## the reaction CH3CH2I* → CH3CHI* + H* on Ru(0001) precovered with 1.3 cod per nm², 1.59 nm² cell, cod: 1,5-cyclooctadiene
harmonic transition-state theory on r2SCAN+rVV10//rev-vdW-DF2 results
remark: the same calculation in rev-vdW-DF2 missed its lab check on clean surfaces' barriers; a lower path, on which other bonds change too, may exist; any barrier to entering the layer is left out; may be too fast, as any rise to the separated fragments isn't counted; a reactant or product has no intact minimum; further bonds break past the saddle
log₁₀ of the reaction probability per gas-surface collision at 300 °C, without blocking by the layer: 0.0

## reaction Ni(CH2CHCH2)(Cp)* → Ni(CH2CCH2)(Cp)* + H* on Ni-terminated δ-Ni2Si(100) (axes b < a < c) precovered with 4.8 I per nm², surface cell area 1.05 nm²
harmonic transition-state theory on RPBE//rev-vdW-DF2 results
remark: the barrier may be too high, as the path starts above the reactants' lowest state; the layer rearranges into a higher form than its reference, and a lower one may exist; a lower path may have been missed; any barrier to entering the layer is left out; may be too fast, as any rise to the separated fragments isn't counted
log₁₀ of the reaction probability per gas-surface collision at 300 °C, without blocking by the layer: -21.2